Calculated properties

Calculations on an N atom (in C4H12N2Ti; bonded to 2 C and Ti, and to Mo of the surface) of the adsorbed product of the step Ti(NMe2)3* → Ti(NMe2)2* + NMe2* (earlier: Ti(NMe2)4 dissociates at its bond to NMe2) on bare Mo(110) (coverage 0.89 per nm²) with r²SCAN ΔSCF on r²SCAN+rVV10 geometries (remark: its lab check passed, but had no case like this; the product may have lower forms) yield a N 1s binding energy (referenced to the Fermi level, calibrated to one measured line) of 398.53 eV.
Calculations on an N atom (bonded to 2 H and N, and to Ge of the surface) of intact adsorbed N2H4 on bare Ge(100), with buckled dimers (p(2×2)) (coverage 0.78 per nm²) with HSE06 ΔSCF on r²SCAN+rVV10 geometries yield a N 1s core ionization energy (relative to the vacuum level of the surface with no adsorbate, calibrated using one experimental peak) of 406.47 eV.
Calculations on an N atom (in a molecule with no bond to the surface; bonded to 2 H and N; accepting an H bond from O) of intact adsorbed N2H4 on TMS-functionalized α-cristobalite SiO₂(101) with 2.4 O-TMS and 2.4 OH per nm² (adsorbate coverage of 0.61 per nm²) with r²SCAN ΔSCF on r²SCAN+rVV10 geometries (remark: its lab check passed, but had no case like this; one of several forms of this termination) yield a N 1s core ionization energy (relative to the vacuum level of the surface with no adsorbate, calibrated using one experimental peak) of 405.00 eV.
Calculations on an N atom (in a molecule with no bond to the surface; bonded to H, C and Si; one of 2 alike) of intact adsorbed SiH2(NHtBu)2 on β-Si₃N₄(0001) slab terminated by 6.0 NH₂ and 6.0 NH per square nanometer of surface (adsorbate coverage of 0.67 per nm²) with PBEsol ΔSCF on r²SCAN+rVV10 geometries (remark: its lab check passed, but had no case like this) yield a N 1s core ionization energy (relative to the vacuum level of the surface with no adsorbate, calibrated using one experimental peak) of 402.26 eV and a N 1s binding energy shift relative to the substrate peak of 1.71 eV.
With HSE06 ΔSCF on r²SCAN+rVV10 geometries, we obtain for a surface N atom (bonded to 3 H and Hf; 1.0 Å above the adsorbate-free surface's top heavy atom) beside reacted H2O (split into OH (on Hf) and H (on N)) on aminated m-HfO₂(001) surface with bridging NH₂ and bridging OH coverages of 3.8 and 3.8 nm⁻², respectively (adsorbate coverage of 0.95 per nm²) (remark: its lab check passed, but had no case like this; the surface is metastable, as it has a lower form; other products may be lower) a N 1s core ionization energy (relative to the vacuum level of the surface with no adsorbate, calibrated using one experimental peak) of 405.13 eV.
Calculations on a surface N atom (bonded to 3 Al, and to C of the adsorbate; 0.1 Å above the adsorbate-free surface's top heavy atom) beside reacted Sn(NMe2)4 (split into C4H12N2Sn (on Al and N), C2H6N (on Al and N) and C2H6N (on Al)) on clean (101̄0) surface of AlN (adsorbate coverage of 0.59 per nm²) with PBEsol ΔSCF on r²SCAN+rVV10 geometries (remark: its lab check passed, but had no case like this; other products may be lower) yield a N 1s core ionization energy (relative to the vacuum level of the surface with no adsorbate, calibrated using one experimental peak) of 403.17 eV and a N 1s binding energy shift relative to the substrate peak of 1.81 eV.
With HSE06 ΔSCF on r²SCAN+rVV10 geometries, we obtain for an N atom (in C9H17N2Zr; bonded to 2 C and Zr) of the adsorbed product of the step O-H* + ZrCp(NMe2)3 → O-Zr(C5H5)(NMe2)2* + HNMe2 on ZrO₂(001) (monoclinic, hydroxylated, bridging OH at 7.5 nm⁻²) (adsorbate coverage of 0.93 per nm²) (remark: its lab check passed, but had no case like this; the product may have lower forms) a N 1s core ionization energy (relative to the vacuum level of the surface with no adsorbate, calibrated using one experimental peak) of 402.26 eV.